DFT results

PBE+D3(BJ) run on HfZrS₂Se₂ [P3̄m1], tellurium at the sulfur position (Te(S)), substituted fraction x = 1/8 finished: substitutional energy = 1.36 eV
PET-OMAD-S (machine-learned potential) run on Li₃Ag [P6₃/mmc], magnesium at the lithium position (Mg(Li)), substituted fraction x = 1/18 finished: substitutional energy = -0.08 eV
r2SCAN run on PtNiSi₂ [P4mm], cobalt at the platinum position (Co(Pt)), substituted fraction x = 1/8 finished: substitutional energy = 0.10 eV
PBEsol run on PdNiGaAs [Pmn2₁], platinum at the palladium position (Pt(Pd)), substituted fraction x = 1/8 finished: substitutional energy = -0.06 eV
PBE run on Ti₂Pt₂SiGe [P4̄m2], iridium at the platinum position (Ir(Pt)), substituted fraction x = 1/8 (remark: doubtful: it includes the strain energy of another functional's geometry) finished: substitutional energy = 0.70 eV
PBEsol run on TaW2Mo2C5 [P3m1], V substituting for W (site 1 of 2), 1 in 8 finished: substitutional energy = 0.34 eV
PBE run on HfZr₂TiO₈ [Pm], copper at the titanium position (Cu(Ti)), substituted fraction x = 1/4 finished: substitutional energy = 9.05 eV
LDA run on InAl₄As₄Sb [Imm2], silicon at the aluminum position (Si(Al)) (site 2 of 4), substituted fraction x = 1/12 finished: substitutional energy = 1.55 eV
PBEsol run on InAlSb2 [P-4m2], Ge substituting for Sb, 1 in 16 finished: substitutional energy = 0.64 eV
r2SCAN run on Si₂CGe [Pmm2], gallium at the silicon position (Ga(Si)) (next to 2 Ge and 2 Si), substituted fraction x = 1/16 finished: substitutional energy = 0.29 eV
PBEsol run on Hf3ZrN4 [P4/mmm], B substituting for N (next to 2 Hf and 4 Zr), 1 in 16 (remark: doubtful) finished: substitutional energy = 2.52 eV
revTPSS run on SiGeO4 [Cmmm], Sb substituting for Ge, 1 in 4 (remark: doubtful: it includes the strain energy of another functional's geometry) finished: substitutional energy = 3.33 eV